{"compound": "monoclinic Bi2CoO5", "space_group": "C2/c, no. 15", "method": "r²SCAN+U", "mean Bader charge (Bi) [e]": 2.11, "mean Bader charge (Co) [e]": 1.64, "mean Bader charge (O) [e]": -1.17}
{"compound": "monoclinic Au2Sr3Zn4", "space_group": "C2/m, no. 12", "method": "DFT (r2SCAN)", "permittivity at 633 nm (ε1)": -11, "permittivity at 633 nm (ε2)": 11}
{"compound": "orthorhombic NP2V5", "space_group": "Pbam, no. 55", "method": "DFT (r2SCAN)", "nearest neighbours (V–N) [Å]": 1.97, "nearest neighbours (V–P) [Å]": 2.31}
{"compound": "orthorhombic Lu6Ni2Sn", "space_group": "Immm, no. 71", "method": "DFT (r2SCAN)", "permittivity at 633 nm (ε1)": -1.4, "permittivity at 633 nm (ε2)": 19}